Computed values

| Formula | System | Functional | Remark | Doping-induced change in the vacuum level difference (positive polar surface minus negative polar surface) [eV] |
|---|---|---|---|---|
| free-standing (001) slab of polar orthorhombic (Pca21) ZrO2 with 6 cation layers | polar axis c, 1×2 cell, with 2 × (OH⁻ added on the positive face and H⁺ added on the negative face), doped with 2 Gd for Zr and 1 O vacancy per 53 Å² cell, dopants in the middle layers | r2SCAN+rVV10 | not checked against measurements; the doped film is only metastable; includes a rearrangement of a face; sensitive to the arrangement of H; its sign can depend on which middle layer the dopants took | -1.40 |
| free-standing (111) slab of polar orthorhombic (Pca21) ZrO2 with 6 cation layers | polar axis c, 1×2 cell, with 2 × (OH⁻ added on the positive face and H⁺ added on the negative face), doped with 2 Al for Zr and 1 O vacancy per 92 Å² cell, dopants in the middle layers | r2SCAN+rVV10 | not checked against measurements; sensitive to the arrangement of H; its sign can depend on which middle layer the dopants took | 0.14 |